DFT results

Task: estimate the DFT-r2SCAN result for a free-standing 1.3 nm thick (0001) film of TaN (space group P-6m2) (9 atomic layers, both faces Ta-terminated, with 6.7 H atoms/nm² adsorbed in an ordered layer on the top face) (remark: not checked against measurements; for the clean film: magnetic here, unlike the bulk, perhaps spuriously; for the clean film: not relaxed again in its lowest spin state).
Answer: adsorption energy per H atom (against ½ H2, negative if bound, without zero-point energy) -1.41 eV